Computed values

Ca_{Ga}–Be_{Ga} in wurtzite GaN (charge -1, spin 1/2, about C1 symmetry, nucleus: Ga with 4 N at 1.94 to 1.96 Å, 4.46 Å from the atom with the most spin) was studied in r2SCAN on HSE06 geometries (remark: the sign means little, as η is near 1), where its ⁶⁹Ga nuclear quadrupole coupling eQV_zz/h equals -3.26 MHz. Ag_{Ga} in beta-Ga2O3 (charge 0, spin 1, on the Ga site with 6 O at a mean 2.00 Å, about Cs symmetry, nucleus: Ga with 6 O at 1.93 to 2.06 Å, 3.08 Å from the atom with the most spin, mean of 2 alike) was studied in PBEsol on HSE06 geometries, where its ⁶⁹Ga nuclear quadrupole coupling eQV_zz/h equals -5.07 MHz and its spin-up minus spin-down electron count in the atom's Voronoi cell equals 0.000 electrons. W on Ga's site in InGaZnO4 (space group P2/m) (Ga and Zn ordered in rows, charge +2, spin 1/2, about Cs symmetry, nucleus: Ga with 5 O at 1.85 to 2.14 Å, 3.4 Å from the atom with the most spin, mean of 2 alike) was studied in DD-PBE0 on HSE06 geometries (remark: sensitive to the k-mesh), where its ⁶⁹Ga nuclear quadrupole coupling eQV_zz/h equals 27.1 MHz and its spin-up minus spin-down electron count in the atom's Voronoi cell equals 0.002 electrons. Ga_{Hf}–Al_{Zr} in HfZrO4 (space group Pc) (polar orthorhombic phase, Hf and Zr in alternate (001) planes, charge -1, spin 1/2, about C1 symmetry, nucleus: Ga with 5 O at 1.92 to 2.12 Å, part of the defect, 2.31 Å from the atom with the most spin) was studied in hybrid DFT (HSE06) (remark: this charge is never the stable one), where its ⁶⁹Ga nuclear quadrupole coupling eQV_zz/h equals 35.0 MHz, its ηQ equals 0.30, its spin-up minus spin-down electron count in the atom's Voronoi cell equals -0.004 electrons, its local s-channel spin population (PAW-sphere projection) equals -0.001 electrons and its p-orbital spin population in the atom's PAW sphere equals -0.002 electrons.